SCAN+rVV10 predicts that ZnIn₃AsTe₄ in P1 has a calculated Eg^dir of 0.955 eV.
DFT-r2SCAN predicts that YSH in P-6m2 (-0.8% isotropic strain within the (11-20) plane) has a strain along the (11-20) plane normal of 0.361 %.
DFT-r2SCAN predicts that NbCoSi in F-43m (uniaxial [111] strain of +3%) has a V/N of 14.8 Å³ per atom.
DFT-HSE06 predicts that TiSn₃Te₄S₄ in P2/m has a calculated energy gap of 0.00 eV.
AM05 gives Ta₂W₃Ru₄ in P-3m1 (remark: doubtful) a density of states N(E) averaged over approximately EF ± 0.2 eV of 1.123 states/eV per atom.
r2SCAN+SOC gives BAl4As4Sb in I-4m2 (+3% shear strain between [100] and [001]) a strain energy per atom of 3.406 meV/atom and a shear stress of 1.637 GPa.
DFT-r2SCAN gives Nb₆InSn in Pm-3 (uniaxial [001] strain of +2%) a calculated energy gap of 0.00 eV.
r2SCAN+D4 gives potassium monoxide (K₂O) in Pnma a static relative permittivity of 10.8. Experimentally, K2O (Fm-3m) has a static permittivity of 16 (at 450 MHz).
HSEsol gives NiAl2 in P-3m1 a calculated energy gap of 0.00 eV.
DFT-r2SCAN predicts that TaPt₅ in Cmmm (under 2 GPa) (remark: without LO-TO splitting) has a highest-frequency Γ mode without LO–TO splitting of 181 1/cm.
DFT-HSE06 predicts that Zr₃V₃SiAs₂ in P-62m (remark: doubtful: it includes the strain energy of another functional's geometry) has a ΔEf of -1.08 eV/atom.
BEEF-vdW gives Cs₂CoRhS₄ in Imm2 a magnetic moment per atom of 0.15 μ_B/atom.
DFT-PBEsol gives Co2SbAsS2 in P21 a bulk elastic modulus of 146 GPa.
PET-OMat-S (machine-learned potential) gives Li2BaBiP in I4mm (remark: without LO-TO splitting) a highest-frequency Γ mode without LO–TO splitting of 347 1/cm.
PET-OMat-S (machine-learned potential) gives MnInGaTe4 in I-4 (remark: not the ground state; without LO-TO splitting) a highest-frequency Γ mode without LO–TO splitting of 194 1/cm.
DFT-HSE06 predicts that LaBiO2Br2 in P4mm (on the lattice of LaBiO2Cl2) has a calculated energy gap of 3.18 eV.
r2SCAN+rVV10 gives wurtzite beryllium sulphide a V/N of 14.4 Å³ per atom.
r2SCAN+D3(BJ)-ATM gives CsPdBr₃ in C2/m (+4.5% isotropic strain within the (100) plane) a strain energy per atom of 5.894 meV/atom and a mean in-plane normal stress in the tension-positive convention of 0.501 GPa.
PET-OMat-S (machine-learned potential) gives YRuIrGa₂ in I-4m2 a ΔEf of -0.56 eV/atom.
GAM gives MgPd₃Pt₂ in P-3m1 (remark: without LO-TO splitting) a highest-frequency Γ mode without LO–TO splitting of 257 1/cm.
DFT-PBEsol gives RuCuAl₄ in R-3m a ΔEf of -0.24 eV/atom.
DFT-PBEsol gives Hf₄Nb₄MgIn in Cmmm a ΔEf of -0.06 eV/atom.
DFT-HSE06 gives RbCsHgTe in F-43m a calculated Eg^dir of 2.710 eV.
DFT-HSE06 predicts that Ba2OPo in P4/nmm has a ΔEf of -2.25 eV/atom.
DFT-PBEsol predicts that CsK₂ScP₂O₈ in P-3m1 (uniaxial [11-20] strain of +1.2%) has a lowest zone-center optical phonon frequency (negative if imaginary) of 57.29 1/cm, a mean clamped-ion dielectric constant of 3.068 and a mean long-wavelength refractive index of 1.752.
DFT-r2SCAN gives W₅VN₆ in P-6m2 a ΔEf of -0.38 eV/atom.
MS2 gives Na₂CuPS₄ in I-4 (remark: doubtful: it includes the strain energy of another functional's geometry) a ΔEf of -0.72 eV/atom.
DFT-PBEsol predicts that wurtzite-derived Zn₂PN₃ (+1% isotropic strain within the (010) plane) has a V/N of 10.5 Å³ per atom.
DFT-PBEsol predicts that MnIr₂Ga in P4/mmm has a V/N of 13.6 Å³ per atom.
CAM-B3LYP predicts that Pb₂SnS₂Te in P-3m1 (under 2 GPa) has a calculated Eg^dir of 2.676 eV.
TM predicts that CsSrSb₂As₂ in Pm has a calculated energy gap of 0.00 eV.
DFT-r2SCAN predicts that MoW₂N₆ in C222 (under 1.5 GPa) has a V/N of 20.4 Å³ per atom.